DFT results

| Formula | Space group | Case | measured | Method | Conduction band minimum below the vacuum level [eV] |
|---|---|---|---|---|---|
| HfZrS₂Se₂ | P2/m | freestanding sheet, 1 layer thick | - | LDA | 5.51 |
| MgO | - | (001) slab, 4.3 Å thick layer | MgO (Fm-3m): electron affinity = 1.2 eV | HSE06 | 1.68 |